Calculated properties

Task: estimate the PET-OMat-S (machine-learned potential) result for RuNi3Si4 (R3).
Answer: elastic constant C44 79.27 GPa

Q: What does DFT (LDA) give for VWSSe3 (P3m1)?
A: The calculated band gap is 0.00 eV.

Q: What does SCAN give for B1 VC?
A: The bulk modulus is 337 GPa.

Q: What does DFT (PBE) give for PbGeSi14 (P-42m)?
A: The density is 3.228 g/cm³, the mean distance to the nearest neighbour is 2.397 Å, the lattice constant a is 5.573 Å, the lattice constant c is 11.15 Å and the mean distance from the Pb site to its 4 nearest neighbours is 2.599 Å.

Task: estimate the DFT (PBEsol) result for La2TiO5 (Pnma) (-2% biaxial strain in the (010) plane).
Answer: energy relative to the unstrained cell 6.870 meV/atom and mean in-plane stress, positive in tension -3.601 GPa

Task: estimate the DFT (LDA) result for SrAg2Zn2 (I4/mmm).
Answer: energy of formation -0.21 eV per atom

Q: What does DFT (PBEsol) give for Al5PAs4 (I-4m2)?
A: The energy of formation is -0.46 eV per atom.

Q: What does MACE-MPA-0 (machine-learned potential) give for Sr2RuSnO6 (I4/m) (+1.5% uniaxial strain along [110])?
A: The volume is 13.3 Å³ per atom.